We ran r2SCAN molecular dynamics on the recoil ejection of Mo from the surface of molybdenum (110) (clean starting surface, added sulfur coverage 4.8 nm⁻²) (kick along the outward normal to the Mo atom, which has 10 Mo-Mo and 1 Mo-S bonds to the surface and lies 1.83 Å below the highest atom, 0.84 nm² cell at 0 K, one trajectory after a recoil of 7.765 eV) and found that its greatest force pulling the Mo back is 2.94 eV/Å, its rise of the Mo at the greatest force is 0.56 Å, its angle of its flight from the normal (as the Mo comes clear) is 32 degrees, its kinetic energy of its lateral motion (as the Mo comes clear) is 0.08 eV, its kinetic energy of the slab (as the Mo comes clear) is 0.43 eV and its largest displacement in the slab (as the Mo comes clear) is 0.41 Å.